Simulation summary

With MACE-MPA-0 (machine-learned potential), we obtain for BaCaZr2O6 [P4/mmm] a volume per atom of 14.9 Å³ per atom.
With SevenNet-l3i5 (machine-learned potential), we obtain for Mg2SnGeO6 [R3] a lowest zone-center optical phonon frequency (negative if imaginary) of 160.9 1/cm.
Calculations on Cu2SnSiO6 [R3] with MACE-MPA-0 (machine-learned potential) yield a lowest zone-center optical phonon frequency (negative if imaginary) of 66.64 1/cm.
With SCAN, we obtain for trigonal Mo2SSe2Te [P3m1] (ordered, space group P3m1, 4% unlike pairs) (remark: doubtful: it includes the strain energy of another functional's geometry) an E_f of -0.63 eV/atom.
Calculations on rhombohedral RhPt [R-3m] ([0001]–[11-20] shear strain: +2.25%) with RPBE yield an electronic DOS in a window of about ±0.2 eV centered on the Fermi energy of 1.871 states/eV per atom, a ⟨vF⟩ of 3.922 10⁵ m/s, a ΔE vs. the undeformed cell of 2.354 meV/atom and a shear stress component of 2.086 GPa.
Calculations on CaPbTi2O6 [P4mm] (at 2.5 GPa) with PBE yield a cell length a of 3.867 Å, a c-axis lattice parameter of 8.271 Å, a ρ of 5.895 g/cc, a mean nearest-neighbour (NN) spacing of 1.999 Å, a distance from calcium to the closest atom in its first coordination shell of 2.412 Å and a maximum first-shell bond length around calcium of 2.412 Å.
With mBJ, we obtain for orthorhombic lead zirconate a calculated VBM–CBM gap of 3.79 eV.
With PBE, we obtain for orthorhombic ordered Sc0.75Ga0.25N [Cmmm] (fixed Sc3InN4 cell) a calculated smallest valence-to-conduction band gap at the same k-point of 0.644 eV.